First-principles data

At the rev-vdW-DF2 level, N2O(ads) on PF3-precovered Rh(111) with a PF3 areal density of 3.0 × 10^14 cm⁻² (surface cell area 1.01 nm²) (remark: this method missed its lab check on clean surfaces) shows an adsorbate binding energy (negative = attractive) of -0.53 eV and a ΔΔE_ads vs. clean surface (positive = weaker binding) of 0.07 eV.